Q: What does LDA give for a neutral P vacancy (next to 2 P) in HgP4 in P21/c (40-atom cell, P-rich) (remark: doubtful: it includes the strain energy of another functional's geometry)?
A: The formation enthalpy is 1.52 eV.